{"compound": "HfTeH2", "space_group": "R3m", "method": "optB88-vdW", "lowest optical phonon at the zone centre (negative if imaginary) [cm⁻¹]": 132.0}
{"compound": "InGa3P3Sb", "space_group": "R3m", "system": "-0.5% biaxial strain in the (0001) plane", "method": "DFT (PBEsol)", "lowest optical phonon at the zone centre (negative if imaginary) [cm⁻¹]": 41.81}